First-principles data

formula & symmetry & method & computed direct band gap [eV] \\
\hline
Mg$_2$In$_4$Se$_3$S$_5$ & Cm & HSE & 1.45 \\